Calculated properties

crystal  symmetry  case  functional  remark  result
HfZr$_3$Sb$_2$As$_2$  P3m1, No. 156  bismuth substituting for arsenic (next to 6 Zr), 1 in 8  LDA  doubtful: it includes the strain energy of another functional's geometry  substitutional energy 2.4 eV
MgPd4As2  P1  neutral Pd interstitial, 28-atom cell, from the pure elements  LDA  doubtful: it includes the strain energy of another functional's geometry  defect formation enthalpy ΔH$_f$ -0.3 eV